Formula, Space group, System, Functional, Remark, Result, experimental value
GaInO3 (0001), "R-3, No. 148", 4.7 Å thick, DFT-PBE, -, calculated band gap 1.44 eV, "bulk GaInO3 (β-Ga2O3 type, C2/m): band gap 3.3 eV (approximate)"
hexagonal Laves phase Os2Zr (10-10), -, 13.4 Å thick, PET-OMat-S (machine-learned potential), -, surface energy per unit area 2.49 J/m2, -
orthorhombic tridymite (SiO2), C2221, "(110) surface, 13.2 Å film", PBE+D3(BJ), -, IP 6.53 eV, SiO2 (amorphous): ionisation energy 9.4 eV
ordered W0.5Mo0.5S2, -, two-dimensional (2D) nanosheet, DFT-PBEsol, -, CBM depth below vacuum 4.01 eV, -
alpha-WO3, "P4/nmm, No. 129", at a (001) biaxial strain of -0.8%, DFT (LDA), -, length of lattice vector a 5.263 Å; unit-cell edge length c 3.902 Å, "unstrained WO3 (tetragonal, P4/nmm): a = 5.25, c = 3.915 Å (above 700 °C)"
Ti8C5, "R-3m, No. 166", "neutral titanium monovacancy (4-fold site), supercell size: 26 atoms", DFT-r2SCAN, -, average outward displacement of the defect's nearest neighbors 0.079 Å; maximum change in position of a host atom 0.112 Å, -
ordered Ta0.5Nb0.5Mn2, "F-43m, No. 216", "neutral antisite manganese on the niobium sublattice, supercell size: 24 atoms", DFT-r2SCAN, doubtful, cell spin magnetic moment 24.09 Bohr magnetons, -
NbTaO5 (010), "P21/m, No. 11", 5.7 Å thick, DFT-PBEsol, -, IP 6.17 eV, -
YSc2InN4, I-4m2, "C substituting for N (next to 1 In, 3 Sc and 2 Y), 1 in 16", DFT-PBE, doubtful, cell spin magnetic moment 0.479 Bohr magnetons; maximum local spin moment 0.141 Bohr magnetons, -
Co3Ir2 (001), "Immm, No. 71", 19.4 Å thick, BLYP, -, magnetic moment 1.05 μB per atom, -
ordered GaTe0.25Se0.75, "P2/m, No. 10", "two-dimensional (2D) nanosheet, 2 ML", DFT (LDA), -, IP 5.64 eV, -
AgPS3 (110), "C2/m, No. 12", 5.7 Å thick, PBE+D3, -, IP 5.74 eV, -
InSc2N3 (10-10), "P-3m1, No. 164", 8.4 Å thick, DFT-HSE06, -, calculated band gap 0.76 eV, -
NbSSe, "P-3m1, No. 164", "two-dimensional (2D) nanosheet, 4 ML", DFT-PBEsol, -, mean density of states in a window of roughly ±0.2 eV centred on E_F 0.863 states/eV per atom, -
ordered Si0.5Ge0.5, "C2/c, No. 15", "gallium on the silicon site, 1 out of 16", DFT-PBE, -, calculated max. energy gap near E_F 0.468 eV; calculated occupied-unoccupied gap 0.000 eV, "Si0.5Ge0.5 (alloy, amorphous): optical gap 1.45 eV (film, hydrogenated a-Si,Ge:H, about 50 at.% Ge, glow discharge, Tauc plot)"
B2 LuIr, Pm-3m, "Sc substituting for Lu, 12.5% Sc", DFT-r2SCAN, doubtful, mean density of states in a window of roughly ±0.4 eV centred on E_F 0.413 states/eV per atom, -
ScSrB4C4, "P4/m, No. 83", -, DFT-PBE, -, mean density of states in a window of roughly ±0.4 eV centred on E_F 0.120 states/eV per atom, -
ordered Ge0.5Si0.5O2, "Cmmm, No. 65", -, B3LYP, -, calculated max. energy gap near E_F 4.875 eV; calculated occupied-unoccupied gap 4.875 eV, -
Ga2InAl3As6, "P1, No. 1", -, DFT-r2SCAN, -, Al–neighbour distance averaged over the 4 closest atoms 2.463 Å, -
Zr4H7O, "P-43m, No. 215", "neutral zirconium monovacancy, supercell size: 24 atoms", DFT-PBE, -, average outward displacement of the defect's nearest neighbors 0.077 Å; maximum change in position of a host atom 0.131 Å, -
TiNbO4, Cmmm, "(010) surface, 10.0 Å film", DFT (LDA), -, mean density of states in a window of roughly ±0.2 eV centred on E_F 0.584 states/eV per atom, -
Y4SeSTe4, Imm2, "Bi substituting for Te (site 1 of 2), 1 in 12", DFT-r2SCAN, -, length of lattice vector a 4.545 Å; unit cell dimension b 19.56 Å; unit-cell edge length c 7.888 Å; mean dopant–neighbour distance over the 4 closest atoms 3.203 Å; relative variation of the volume per atom 0.470 %, -
TaSTe, "R3m, No. 160", "two-dimensional (2D) nanosheet, 3 ML", DFT-r2SCAN, -, mean density of states in a window of roughly ±0.2 eV centred on E_F 0.935 states/eV per atom, -
cubic Laves phase Al2Sr, -, "neutral aluminum self-interstitial, supercell size: 24 atoms", LAK, -, mean density of states in a window of roughly ±0.4 eV centred on E_F 0.388 states/eV per atom, -